[r²SCAN+rVV10] Mo3ReS5Se3 [Pm, #6], +1.5% biaxial strain in the (001) plane, other dimensions held: DOS within ~0.4 eV of E_F = 0.281 states/eV per atom